Computed values

r2SCAN on HSE06 geometries gives the complex formed by a hydrogen interstitial and carbon incorporated on the oxygen sublattice in cubic In2O3 (charge 0, spin 1/2, about C1 symmetry, nucleus: H with 1 C at 1.10 Å, part of the defect, 1.1 Å from the atom with the most spin) (remark: this charge is never the stable one) a ¹H isotropic hyperfine coupling constant of -38.8 MHz, a ¹H dipolar hyperfine coupling T (A∥ = a_iso + 2T) of -15.9 MHz and a Voronoi spin population of the atom of 0.060 electrons.
PBEsol on HSE06 geometries predicts that S on O's site next to interstitial H in monoclinic HfO2 in P21/c (charge 0, spin 1/2, on the O site with 3 Hf at a mean 2.08 Å, about C1 symmetry, nucleus: H with 1 S at 1.84 Å and 2 Hf at 1.98 to 2.36 Å, part of the defect and with the most spin) (remark: this charge is never the stable one) has a ¹H isotropic hyperfine coupling constant of 548 MHz, a ¹H dipolar hyperfine coupling T (A∥ = a_iso + 2T) of 7.16 MHz and a Voronoi spin population of the atom of 0.338 electrons.